Computed values

Within r2SCAN-L, Cu2SO3 (P21/c) (+1.6% biaxial strain in the (010) plane) (remark: doubtful) is found to have a directionally averaged hole effective mass (harmonic mean) of 4.542 m_0.

Within M06-SX, Mg2Mn4Se4TeS (#8) is found to have a directionally averaged hole effective mass (harmonic mean) of 0.396 m_0 and a largest atomic spin magnetic moment of 4.559 Bohr magnetons.

Cd3Hg2S4Se (#119) was studied in v2-sregTM, where its directionally averaged hole effective mass (harmonic mean) equals 0.172 m_0.

Within rVV10, CS2 (#136) (pressurized to 0.5 GPa) (remark: doubtful) is found to have a directionally averaged hole effective mass (harmonic mean) of 0.924 m_0.

Within DFT-LDA, Sr2HfPtO6 (#225) (remark: doubtful) is found to have a directionally averaged hole effective mass (harmonic mean) of 1.586 m_0.

Within WC, Cs2TlCl5 (#107) (uniaxial strain ε = -0.75% along [110]) is found to have a directionally averaged hole effective mass (harmonic mean) of 2.498 m_0.

Within SCAN+rVV10, In2PAs (R-3m) is found to have a directionally averaged hole effective mass (harmonic mean) of 0.091 m_0.

CaIn2SiO6 (Cc) was studied in EV93 (remark: doubtful), where its directionally averaged hole effective mass (harmonic mean) equals 2.611 m_0.